DFT results

NbPdSn (P63/mmc)
functional: r2SCAN
unscreened free-electron (Drude) plasma energy: 2.99 eV
minimum unscreened plasma energy over polarizations: 2.81 eV
energy of the lowest plasmon mode: 16.06 eV
solar absorptance at zero transmittance: 47 %
visible light transmittance of a 10 nm film: 29 %
bandwidth of hyperbolic dispersion: 0.00 eV

CdAs2 (cadmium diarsenide) (Pna2_1, no. 33)
functional: r²SCAN+rVV10
C11: 84.8 GPa
C12: 41.7 GPa
C13: 39.1 GPa
C22: 72.7 GPa
C23: 41.0 GPa
C33: 73.3 GPa

Rb3CdZn2F9 (P-3m1)
functional: r2SCAN
theoretical electronic band gap: 4.3 eV

Pd4CuTe (Cmcm, no. 63)
functional: r2SCAN
DOS at the Fermi level (SOC included): 0.62 per eV per atom

BaAg6F12 (R-3m)
functional: HSE06
theoretical minimum direct energy gap: 0.55 eV

VMnNi6 (P4/mmm)
functional: r2SCAN
bandwidth of hyperbolic dispersion: 0.00 eV
average interband ε₂ between 800 and 2500 nm: 63

CoNi2InN (P4/mmm, no. 123)
functional: r2SCAN
μ_0M: 0.27 T
P(E_F): -66 %

Sr2Zn4Sn3Bi (P-4m2, no. 115)
functional: r2SCAN
product of resistivity and electron mean free path along the least favourable axis: 187 ×10⁻¹⁶ Ω m²